Calculations on La3BiSc2Al2O12 (P-4) with PW91 (remark: doubtful: it includes the strain energy of another functional's geometry) yield a mixing enthalpy with respect to I4/m La2ScAlO6 and I4/m Bi2ScAlO6 of -0.857 meV per atom.